O interstitial defect in amorphous InGaZnO4 (at a site where it rests at charge 0 as a peroxide ion, with O bonded to Ga at 2.04 Å, Zn at 2.16 Å, In at 2.27 Å, and O bonded to Ga at 2.06 Å, Ga at 2.15 Å, In at 2.42 Å) was studied in HSE (remark: a learned potential made the glass; not checked against measurements, and a related check on crystals missed; a single hole may be bound too weakly; one site in one model; includes a lasting rearrangement of the glass; a lower form of another sort isn't counted), where its (1−/2−) level's depth below the conduction band minimum equals 1.46 eV and its (1−/2−) level relative to the valence band maximum equals 1.12 eV. Within HISS, interstitial O in amorphous In-Ga-Zn oxide (In:Ga:Zn = 5:1:3) (at a site where it rests at charge 0 as a peroxide ion, with O bonded to Zn at 2.03 Å, In at 2.18 Å, In at 2.65 Å, and O bonded to In at 2.10 Å, In at 2.16 Å) (remark: a learned potential made the glass; not checked against measurements, and a related check on crystals missed; one site in one model) is found to have a (0/2−) level's depth below the conduction band minimum of 1.18 eV.